Rb2PdAgF6 in #139, neutral Ag self-interstitial, 30-atom cell, chemical potentials of the pure elements / r²SCAN (remark: doubtful: it includes the strain energy of another functional's geometry) / defect formation enthalpy ΔHf: 1.98 eV
V2RhC in #194, neutral vanadium-site vacancy, 32-atom cell, chemical potentials of the pure elements / PET-OMAD-S (machine-learned potential) / defect formation enthalpy ΔHf: 3.94 eV